We ran r2SCAN, of the electrons alone, at long wavelengths on HfZrO₄ (P2₁) and found that its refractive index anisotropy (Δn) is 0.059 and its optical refractive index is 2.207.

We ran r2SCAN, of the electrons alone, at long wavelengths on ZnScGaO4 (R3m) and found that its refractive index anisotropy (Δn) is 0.030 and its optical refractive index is 2.010.

We ran HSE06, on the structure from r2SCAN+U, of the electrons alone, at long wavelengths on La3MoO6 (R-3) and found that its refractive index anisotropy (Δn) is 0.040 and its optical refractive index is 2.040.

We ran r2SCAN, of the electrons alone, at long wavelengths on BiScO₄ (I4₁md) and found that its refractive index anisotropy (Δn) is 0.072 and its optical refractive index is 2.359.

When BaTi₅O₁₁ (P2₁/c) is calculated with r2SCANh, of the electrons alone, at long wavelengths, the refractive index anisotropy (Δn) is 0.067 and the optical refractive index is 2.251.

When SrNi4O8 (R-3m) is calculated with HSE06, on the structure from r2SCAN+U, of the electrons alone, at long wavelengths, the refractive index anisotropy (Δn) is 1.042 and the optical refractive index is 2.414.

We ran r2SCAN, of the electrons alone, at long wavelengths on LaScS₃ (Pnma) and found that its refractive index anisotropy (Δn) is 0.063 and its optical refractive index is 2.675.

We ran r2SCANh, of the electrons alone, at long wavelengths on YInO3 (P63cm) and found that its refractive index anisotropy (Δn) is 0.026 and its optical refractive index is 1.960.

When TlAs3O8 (P-3) is calculated with HSE06, of the electrons alone, at long wavelengths, the refractive index anisotropy (Δn) is 0.012 and the optical refractive index is 1.763.

We ran r2SCAN+U, of the electrons alone, at long wavelengths on BaZnV₂O₇ (P2₁/c) and found that its refractive index anisotropy (Δn) is 0.139 and its optical refractive index is 1.929.

When Na₂Ti₆O₁₃ (C2/m) is calculated with r2SCANh, of the electrons alone, at long wavelengths, the refractive index anisotropy (Δn) is 0.241 and the optical refractive index is 2.119.

We ran HSE06, on the structure from r2SCAN+U, of the electrons alone, at long wavelengths on alpha-CoV₂O₆ (C2/m) and found that its refractive index anisotropy (Δn) is 0.193 and its optical refractive index is 2.245.

We ran r2SCANh, of the electrons alone, at long wavelengths on Bi₂Pt₂O₇ (Fd3̄m) and found that its refractive index anisotropy (Δn) is 0.000 and its optical refractive index is 2.764.

When Tl₂MoO₄ (C2) is calculated with r2SCANh, of the electrons alone, at long wavelengths, the refractive index anisotropy (Δn) is 0.061 and the optical refractive index is 2.021.

When Na3AgSn2O6 (C2/m) is calculated with r2SCANh, of the electrons alone, at long wavelengths, the refractive index anisotropy (Δn) is 0.071 and the optical refractive index is 1.892.

We ran r2SCAN, of the electrons alone, at long wavelengths on Sr₃TaAs₃O (Pnma) and found that its refractive index anisotropy (Δn) is 0.351 and its optical refractive index is 2.569.